Q: What does r²SCAN+SOC give for B19 PtTi [Pmma]?
A: The density of states within about 0.4 eV of the Fermi energy is 0.869 states/eV per atom.

Task: estimate the PET-MAD-S 1.6 (machine-learned potential) result for ZnHgCdTe$_{3}$ [P1].
Answer: modulus of rigidity (Hill average) 16.38 GPa, E$_{Hill}$ 43.43 GPa, largest normal-mode wavenumber at the simulation cell's Brillouin-zone center 173.9 cm⁻¹, E$_{mix}$ (ref. Cd$_{2}$ZnTe$_{3}$ and Hg$_{2}$ZnTe$_{3}$, both Cc) 0.711 meV atom⁻¹, Poisson's ratio (Voigt–Reuss–Hill average) 0.325 and longitudinal wave speed c$_{L}$ in a polycrystal 3.142 km s⁻¹

Task: estimate the revPBE result for a two-dimensional crystal of Bi$_{3}$SbSe$_{3}$Te$_{3}$.
Answer: electron affinity χ 4.71 eV

Q: What does PBE give for a (100)-oriented dipotassium trisulfide surface [Cmc2$_{1}$] (film thickness 3.7 Å)?
A: The mean nearest-neighbour (NN) spacing is 2.474 Å, the vertical distance between the film's topmost and bottommost nuclei is 3.355 Å and the closest atom–atom distance is 2.092 Å.

Q: What does r2SCAN give for the (010) surface of Mg2SnS3 [Immm] (13.7 Å film)?
A: The computed bandgap is 1.26 eV.

Q: What does GFN1-xTB (tight binding) give for Ge$_{2}$C$_{3}$Si$_{3}$ [P3m1]?
A: The cell volume per atom is 14.8 Å^3/atom.

Q: What does r²SCAN+D3(BJ) give for Nb at the Hf position in tetratantalum hafnium pentacarbide [R$\bar{3}$m] (1 out of 4) (remark: doubtful: it includes the strain energy of another functional's geometry)?
A: The ΔE$_{sub}$ is 1.07 eV.

Q: What does LDA give for a two-dimensional (2D) nanosheet of monoclinic BiGeSbTe₄ [P2/m] (layer number N = 1) (remark: doubtful: it includes the strain energy of another functional's geometry)?
A: The ΔH$_{f}$ is -0.10 eV per atom.

Task: estimate the PBEsol result for a (010)-oriented SnHfO$_{4}$ surface [P2$_{1}$/m] (film thickness 6.9 Å).
Answer: electron affinity χ 4.06 eV

Task: estimate the PBEsol result for a neutral Al vacancy in SnAl$_{2}$Ga$_{2}$O$_{8}$ [C2/m] (supercell size: 39 atoms).
Answer: net spin magnetic moment per cell 3 μB and highest spin moment of any atom 0.468 μB

Task: estimate the GFN1-xTB (tight binding) result for Si4CGe3 [Cm].
Answer: density of states within about 0.4 eV of the Fermi energy 0.091 states/eV per atom

Task: estimate the PBEsol result for a neutral P vacancy (site 2 of 2) in In$_{3}$P$_{2}$As [P3m1] (relative to the pure elements, supercell of 24 atoms) (remark: doubtful).
Answer: ΔE$_{f}$ 2.31 eV

Q: What does PBE give for Sn$_{3}$GeSi$_{8}$ [Cm]?
A: The computed bandgap is 0.00 eV.

Task: estimate the EAM (force field) result for NiCoFe$_{2}$ [P4/mmm].
Answer: cell volume per atom 11.4 Å^3/atom

Task: estimate the PBEsol result for a (010)-oriented In$_{2}$Sc$_{2}$YN$_{5}$ surface [Immm] (film thickness 4.7 Å).
Answer: computed E$_{g}$ (direct) 0.945 eV

Task: estimate the r2SCAN result for H at the N position (site 4 of 4) in Mo$_{5}$Ti$_{3}$N$_{8}$ [Pmm2] (with 6.25% hydrogen).
Answer: density of states within about 0.4 eV of the Fermi energy 0.344 states/eV per atom

Q: What does MACE-MPA-0 (machine-learned potential) give for a neutral Pb vacancy (site 3 of 5) in CdPb$_{5}$S$_{5}$Te [P1] (relative to the pure elements, supercell of 24 atoms)?
A: The ΔE$_{f}$ is 2.00 eV.

Q: What does rev-vdW-DF2 give for a neutral Te vacancy (next to 3 As) in Ge$_{2}$SbAsTe$_{5}$ [P3m1] (supercell size: 36 atoms)?
A: The mean outward displacement of first-shell atoms from the defect site is -0.009 Å and the maximum host-atom displacement Δr$_{max}$ is 0.306 Å.

Task: estimate the r2SCAN result for ordered Sc$_{0.75}$In$_{0.25}$N [Pm$\bar{3}$m].
Answer: bulk modulus B$_{0}$ 206 GPa

Q: What does PBE+D3(BJ) give for Sb substituting for Te in Sn2SSe2Te [P3m1] (under -1% of biaxial strain in the (0001) plane (on the ordered crystal's own axes), 1 in 4)?
A: The density of states within about 0.4 eV of the Fermi energy is 0.299 states/eV per atom.

Task: estimate the PBE result for a (110)-oriented HfGeTe$_{4}$ surface [Cmc2$_{1}$] (film thickness 7.7 Å).
Answer: electron affinity χ 4.29 eV

Task: estimate the PBEsol result for a (10$\bar{1}$0)-oriented AgNi surface [R$\bar{3}$m] (film thickness 6.2 Å) (remark: doubtful).
Answer: density of states within about 0.2 eV of the Fermi energy 1.354 states/eV per atom

Task: estimate the r²SCAN+D3(BJ)-ATM result for the (100) surface of Li2VAlO4 [Pmmn] (10.1 Å film).
Answer: magnetic moment 0.25 μ_B/atom

Task: estimate the MACE-MPA-0 (machine-learned potential) result for ZnCdSSe [R3m].
Answer: cell volume per atom 24.8 Å^3/atom